DFT results

Crystal & Symmetry & System & Theory & Remark & Result \\
\hline
CoNi$_{4}$ & C2/m, monoclinic & - & PBEsol & - & magnetic moment per atom 0.83 μB/atom \\
anti-CdCl2-type Cs$_{2}$O(11-20) & - & film 10.3 angstroms in thickness & PBEsol & - & surface energy 0.21 J/m^2 \\
ZrTiGe$_{4}$O$_{12}$ & C2, monoclinic & neutral Ti self-interstitial, supercell of 36 atoms & PBEsol & - & largest atomic spin magnetic moment 0.562 Bohr magnetons \\
Ti3TaIn2 & P4/mmm & (110) surface, 7.0 Å film & HSE06 & - & work function Φ 4.49 eV \\
La$_{2}$PdGa(110) & P4/mmm, tetragonal & film 7.7 angstroms in thickness & TASK & doubtful & DOS within ~0.2 eV of E$_{F}$ 0.747 states/eV per atom \\
SrPb$_{4}$SeS$_{4}$ & Imm2, orthorhombic & - & PET-OMat-S (machine-learned potential) & - & mean atomic volume 27.9 Å³ per atom \\
LaRhPdGa$_{2}$ & P4/nmm, tetragonal & neutral vacancy on the Rh sublattice, pure-element reservoirs, 30-atom supercell & PBEsol & - & formation energy 1.69 eV \\
RaCa$_{2}$Sb$_{2}$ & P-3m1, trigonal & - & N12 & - & calculated minimum direct energy gap 1.402 eV \\
BaScCuSe$_{3}$ & P2$_{1}$/m, monoclinic & - & PET-MAD-S 1.6 (machine-learned potential) & - & bulk elastic modulus 48 GPa \\
Ag$_{2}$HgSnS$_{2}$Se$_{2}$ & P1, triclinic & - & PET-OMAD-S (machine-learned potential) & - & G$_{VRH}$ 12.96 GPa; VRH-averaged elastic modulus E 35.79 GPa; highest Γ-point phonon frequency of the simulation cell 328.3 cm^-1; ν$_{H}$ 0.381; polycrystalline longitudinal sound velocity 3.312 km/s; shear sound speed (polycrystalline) 1.451 km/s \\
SrAu$_{6}$Si & R-3m, rhombohedral & - & PET-MAD-S 1.6 (machine-learned potential) & - & mean atomic volume 21.7 Å³ per atom \\
Hf$_{3}$Zr$_{2}$C$_{2}$N$_{3}$ & I4mm, tetragonal & neutral vacancy on the N sublattice (site 3 of 3), pure-element reservoirs, 50-atom supercell & r2SCAN+SOC & doubtful: it includes the strain energy of another functional's geometry & formation energy 3.64 eV \\
Ni5GeAs2 & Immm & (001) surface, 16.8 Å film & r2SCAN & - & work function Φ 5.05 eV \\
CdSnSiO$_{5}$ & C2/c, monoclinic & substitutional In impurity at the Si site, site fraction 1/4 & PBEsol & - & net spin magnetic moment per cell 1 Bohr magnetons; largest atomic spin magnetic moment 0.226 Bohr magnetons \\
Y$_{3}$RuO$_{7}$ & C222$_{1}$, orthorhombic & substitutional Lu impurity at the Y site (6-fold site), site fraction 1/12 & r2SCAN+D3(BJ)-ATM & not the ground state & net spin magnetic moment per cell 12 Bohr magnetons; largest atomic spin magnetic moment 1.781 Bohr magnetons \\
fluorite NpO$_{2}$ & - & - & HSE06 & - & largest atomic spin magnetic moment 3.014 Bohr magnetons \\
HfIrCoIn & F-43m, cubic & substitutional Rh impurity at the Co site, site fraction 1/8 & PBEsol & - & a 6.346 angstrom; average bond length at the dopant site (8 nearest neighbors) 2.777 angstrom; relative change in volume per atom 0.637 % \\
BaYMnS$_{4}$ & P2$_{1}$/m, monoclinic & neutral Mn-on-Y antisite defect, supercell of 28 atoms & r2SCAN & - & average outward breathing displacement of the defect's nearest neighbours -0.058 angstrom; maximum atomic displacement in the host lattice 0.721 angstrom \\
La2BiO2 & I4/mmm & - & HSEsol & - & DOS within ~0.4 eV of E$_{F}$ 0.146 states/eV per atom \\
CuMnSeTe & Cm, monoclinic & neutral Cu-on-Mn antisite defect, pure-element reservoirs, 32-atom supercell & SOGGA & doubtful: it includes the strain energy of another functional's geometry & formation energy 0.25 eV \\
InAsO$_{4}$(110) & I4$_{1}$/amd, tetragonal & film 9.7 angstroms in thickness & HSE06 & - & calculated minimum direct energy gap 3.647 eV \\
TiPd4 & I4/m & (001) surface, 5.8 Å film & r2SCAN & - & DOS within ~0.2 eV of E$_{F}$ 0.621 states/eV per atom \\
Sc$_{3}$O & P6$_{3}$/mcm, hexagonal & - & r2SCAN & - & a 5.642 angstrom; unit-cell edge length c 5.318 angstrom \\
RhCo$_{2}$Pt & P4/mmm, tetragonal & neutral vacancy on the Rh sublattice, supercell of 32 atoms & PBEsol & - & DOS within ~0.4 eV of E$_{F}$ 1.401 states/eV per atom; spin polarization near E$_{F}$ -31.06 %; net spin magnetic moment per cell 36.29 Bohr magnetons; largest atomic spin magnetic moment 1.858 Bohr magnetons \\